DFT results

Compound, Space group, Case, Functional, Remark, Result
normal spinel MgAl₂O₄, -, zinc substitutional on aluminum (Zn_Al), HSE06, a lower state may be missing; the host's gap may be too narrow; not checked against measurements, ε(1+/0) − Ev 0.74 eV; donor ionization energy (1+/0) 6.44 eV; acceptor ionization energy (0/1-) 1.40 eV; Ec − ε(0/1-) 5.78 eV
diamond cubic Si, Fd-3m, "Au on Si's site next to Ga on Si's site, charge +1, spin 1/2, about Cs symmetry, nucleus: Si with 4 Si at 2.35 to 2.36 Å, 3.75 Å from the atom with the most spin, mean of 2 alike", HSE06, the isotropic part lacks core polarization, isotropic part of the ²⁹Si hyperfine tensor -14.3 MHz; ²⁹Si anisotropic hyperfine parameter b (with A∥ = a + 2b) -4.50 MHz
the aqueous cleavage of the Si-O bond of SiF3-OAl(OH)2(H2O) (a cluster model of a silicate of Al) by HF, -, "3 further explicit waters, etchant at 1 mol/L, associative path", ωB97M-V/SMD//B3LYP-D4, "this method missed its lab check; the metal has fewer neighbors than in many solids, so may react far more easily than its film; the metal may hold too few waters; forms with a further bridge, which can be much lower, were left out", contribution of the gas-phase electronic energy to Δ‡G at T = 25 °C -15.3 kJ mol⁻¹; implicit-solvent correction to the activation free energy at 25 °C 47.2 kJ mol⁻¹; ΔZPVE term in ΔG‡ (25 °C) 1.9 kJ mol⁻¹; ΔH_therm contribution to ΔG‡(25 °C) -4.8 kJ mol⁻¹; entropy correction (-TΔS) to the Gibbs activation energy at 25 °C 10.0 kJ mol⁻¹
"tricarbonyl(1,3-cyclohexadiene)ruthenium adsorbed on bare W(110)", -, associative (non-dissociative) adsorption at 0.88 nm⁻², r²SCAN+rVV10, "partly dissociated, with a bond stretched by over 18%", shortest H-W bond length between adsorbate and surface 1.95 Å; largest change in ruthenium-carbon bond length on adsorption 1.701 Å; largest change in carbon-oxygen bond length on adsorption 0.187 Å